Simulation summary

Crystal & Symmetry & Method & Mobility of electrons from a full-matrix-element calculation [cm² V⁻¹ s⁻¹] \\
\hline
Ca4 O5 Sr1 & C2/m, no. 12 & full matrix elements in PBEsol, on HSE06's bands & 78 \\